Simulation summary

* monoclinic Y2Ti4O11 [C2/c]: DFT (r2SCAN) bulk modulus 135 GPa
* trigonal CePtSbH [P3m1]: DFT (r2SCAN) absolute value of the spin moment μ_S at the Ce site (SOC included) 0.93 Bohr magnetons
* NbWS4 [Pm]: r2SCAN+rVV10 mean atomic volume 18.7 Å3/atom
* tetragonal ScPt9Al2 [P4/mmm]: DFT (r2SCAN) lightness (L*) 82, color coordinate a* -2, b* value -3, C*_ab 4
* V2MoAl [P4/mmm]: DFT (r2SCAN) real part of the dielectric function at 633 nm 11, ε_2 at 633 nm 28
* rhombohedral YPd4CuSn2 [R-3m]: DFT (r2SCAN) theoretical band gap with SOC 0.00 eV
* monoclinic KTlMnBr4 [P21/m]: r2SCAN+U+rVV10 formation energy from the elements -1.35 eV per atom
* C16H28N10NiO10 [P-1]: r2SCAN+rVV10 formation energy relative to the convex hull 188 meV/atom, cohesive energy of the solid 4.57 eV per atom, volumetric mass density 1.69 g cm⁻³
* Sc2ZrIn [P4/mmm]: DFT (r2SCAN) theoretical bandgap energy 0.00 eV
* orthorhombic Ag2CuF5 [Pbam]: r2SCAN+U ρ × λ (worst axis) 134 ×10⁻¹⁶ Ω m², spin polarization of the current -100 %
* tetragonal Ba2PdAl4Si3 [P-4m2]: DFT (r2SCAN) mean atomic volume 21.5 Å3/atom
* monoclinic La2Co [C2/m]: r2SCAN+rVV10 closest Co–Co contact distance 2.54 Å, La–Co nearest-neighbor distance 2.59 Å
* trigonal Cs3RbCr2O8 [P-3m1]: DFT (r2SCAN) r²SCAN bandgap excluding SOC 3.41 eV
* α-Mn2V2O7: r2SCAN+U 45 component of the elastic stiffness tensor in Voigt notation -5.8 GPa, 46 component of the elastic stiffness tensor in Voigt notation 2.6 GPa, 56 component of the elastic stiffness tensor in Voigt notation -1.6 GPa
* double perovskite Ba2CaReO6 [Fm-3m]: DFT (r2SCAN) absorption cross section per unit volume of a small sphere in water from 400 to 700 nm 0.27 μm²/μm³, absorption cross section per unit volume of a small sphere in water from 700 to 1350 nm 0.76 μm²/μm³
* monoclinic Ca2RhSi2 [C2/m]: DFT (r2SCAN) real part of the dielectric function at 633 nm 3.8, ε_2 at 633 nm 15
* orthorhombic GaCl2F [Pnna]: r2SCAN+rVV10 electron band mass 0.58 mₑ
* triclinic Rb8Au3O2 [P-1]: DFT (r2SCAN) formation energy from the elements -0.59 eV per atom
* hcp Fe: DFT (r2SCAN) Fermi-level density of states 1.04 per eV per atom
* orthorhombic La2NiRhSn4 [Amm2]: DFT (r2SCAN) 11 component of the elastic stiffness tensor in Voigt notation 144 GPa, 12 component of the elastic stiffness tensor in Voigt notation 45.2 GPa, 13 component of the elastic stiffness tensor in Voigt notation 76.9 GPa, 22 component of the elastic stiffness tensor in Voigt notation 120 GPa, 23 component of the elastic stiffness tensor in Voigt notation 64.9 GPa, 33 component of the elastic stiffness tensor in Voigt notation 130 GPa
* rhombohedral Sr3Bi2Se6 [R-3m]: r2SCAN+rVV10 modulus of rigidity 24.2 GPa, Young's modulus 60.3 GPa, Poisson ratio (ν) 0.24, volumetric mass density 5.85 g cm⁻³, bulk modulus 38.1 GPa, A_U 1.2
* hexagonal Zr2Ti2GaC3 [P63/mmc]: DFT (r2SCAN) interband ε_2 averaged over 800–2500 nm 28
* orthorhombic CsRb2MgCl5 [Immm]: r2SCAN+rVV10 shifted to the HSE06 gap refractive index n (λ → ∞) 1.61, high-frequency dielectric constant ε_∞ 2.59, RI at 589 nm 1.63, long-wavelength birefringence 0.008, Δn(589 nm) 0.009, V-number 52
* tetragonal Mg2Ir5ZnP2 [P4/mbm]: DFT (r2SCAN) ρ × λ (worst axis) 34.6 ×10⁻¹⁶ Ω m²
* monoclinic Pa2TeCl8 [C2/m]: r2SCAN+rVV10 electron effective mass along c 8.8 mₑ, effective mass of electrons normal to the (100) plane 43 mₑ
* Mn2Zn5Ga [Pbam]: DFT (r2SCAN) (remark: metallic, and in good metals electrons carry most of the heat) B/G ratio 1.58, longitudinal sound velocity 4.77 km s⁻¹, v_t 2.79 km s⁻¹, Debye velocity 3.09 km s⁻¹, Debye temperature θ_D 382 K, glass limit of κ_lat 0.99 W/mK
* rhombohedral Sc2CSe [R-3m]: DFT (r2SCAN) real part of the dielectric function at 633 nm 13, ε_2 at 633 nm 11
* orthorhombic NdAgAs2 [Pnma]: DFT (r2SCAN) (remark: metallic, and in good metals electrons carry most of the heat) B/G ratio 1.75, longitudinal sound velocity 4.33 km s⁻¹, v_t 2.46 km s⁻¹, Debye velocity 2.74 km s⁻¹, Debye temperature θ_D 291 K, glass limit of κ_lat 0.66 W/mK
* monoclinic BaCaAg [P21/c]: DFT (r2SCAN) avg. Bader charge (Ba) 0.96 e, avg. Bader charge (Ca) 0.80 e, avg. Bader charge (Ag) -1.76 e
* rhombohedral TaV2Mo2 [R-3m]: DFT (r2SCAN) average atomic basin volume of tantalum from Bader analysis 16.2 Å^3, average atomic basin volume of vanadium from Bader analysis 11.6 Å^3, average atomic basin volume of molybdenum from Bader analysis 18.1 Å^3
* triclinic NpP2BrO8 [P-1]: DFT (r2SCAN) hole band mass in a direction inclined at 17° to [100] 4.6 mₑ, effective hole mass 3° away from the [011] direction 6.9 mₑ
* LiAcCu2Sb2 [P-3m1]: DFT (r2SCAN) formation energy from the elements -0.67 eV per atom